| Compound | Space group | Case | Theory | Result |
|---|---|---|---|---|
| Ti₂PdSi₂ | P4/mbm | neutral Pd vacancy defect, 30-atom host supercell | PBEsol | average DOS within approximately ±0.4 eV of the Fermi level 0.649 states/eV per atom |
| (110) TiMo₃ surface | Fm-3m | t_film = 6.6 Å | PBEsol | workfunction 4.68 eV |